* OH-terminated α-cristobalite SiO₂(101) with 4.9 single Si-OH groups per nm², band of the O-H stretch of OH bonded to Si (one mode per cell) at the reacting site before the step O-SiMe3* + Si2Cl6 → O-Si(SiCl3)Cl2* + SiMe3Cl (earlier: SiMe3(NMe2) binds at O-H and loses NMe2 as HNMe2; SiCl3 = trichlorosilyl), 1.6 nm² surface cell: rev-vdW-DF2 (remark: not checked against measurements) IR intensity per cell from the dynamic dipole normal to the surface 30 km/mol